Calculated properties

With r²SCAN-D4//ωB97X-D3(BJ), we obtain for the gas-phase dissociative electron attachment e⁻ + SiH2(NEt2)2 → SiH2(NEt2)⁻ + NEt2 (remark: not checked against measurements) a reaction threshold energy from thermochemistry at 0 K of 2.59 eV.